Calculated properties

interstitial O at the metastable form of the coincidence interface of RuAl(110) with O-terminated α-quartz SiO2(0001), one solute atom per 1.26 nm², matched at 10:6 surface cells, rotated by 0°, SiO2 strained by 1.1% and -1%; DFT (r2SCAN) (remark: not checked against measurements; an idealized interface, with no sites tried inside the SiO2; the partner has distorted; the clean interface may be only metastable; may not be fully relaxed; the host has moments that may be an artifact; the interface was relaxed in a higher electronic state); segregation energy from an interstitial site in bulk RuAl (negative if bound) (most stable site): -2.76 eV
interstitial C at the Σ7 (321)[-111] symmetric tilt grain boundary in CsCl-type RuAl, one solute atom per 1.00 nm²; DFT (PBEsol) (remark: not checked against measurements); segregation energy from an interstitial site in bulk RuAl (negative if bound) (most stable site): -1.22 eV
interstitial N at the coincidence interface of RuAl(110) with Ta-terminated WC-type TaN(0001), one solute atom per 1.51 nm², matched at 6:10 surface cells, rotated by 24.7°, TaN strained by 1.6% and -0.5%; DFT (r2SCAN) (remark: not checked against measurements; an idealized interface, with no sites tried inside the TaN); segregation energy from an interstitial site in bulk RuAl (negative if bound) (most stable site): -1.54 eV